When C4GeSi3 [#6] is calculated with PBEsol, the formation enthalpy is 0.7 eV atom⁻¹. We ran LDA on Pb8S2Se3Te3 [Pm] (remark: doubtful: it includes the strain energy of another functional's geometry) and found that its formation enthalpy is -0.3 eV atom⁻¹. When Mo3Te8W [#25] is calculated with rev-vdW-DF2, the formation enthalpy is -0.2 eV atom⁻¹. When AgB2C2Li [#164] is calculated with PBE, the formation enthalpy is 0.0 eV atom⁻¹. We ran PBEsol on MgAgZnGe [F-43m] and found that its formation enthalpy is 0.1 eV atom⁻¹. When HfN3Ti2 [#10] is calculated with PBE+SOC, the formation enthalpy is -1.7 eV atom⁻¹. When PbHf2SiO8 [P2] is calculated with LDA (remark: doubtful: it includes the strain energy of another functional's geometry), the formation enthalpy is -2.9 eV atom⁻¹. When O4SnZn3 [#8] is calculated with MACE-MPA-0 (machine-learned potential), the formation enthalpy is -1.4 eV atom⁻¹.